- reaction Ru(cymene)(chd)* → Ru(cyclo[C(C(CH3)2)CHCHC(CH3)CHCH])(chd)* + H* on Ru(0001) precovered with 3.8 NH per nm², 1.59 nm² cell, chd: 1,3-cyclohexadiene, cymene: p-cymene: RPBE//rev-vdW-DF2 (remark: the barrier may be too high, as the path starts above the reactants' lowest state; the reactant is unbound in this method, so this means little) forward barrier E_a,fwd, referenced to the adsorbed reactant 2.07 eV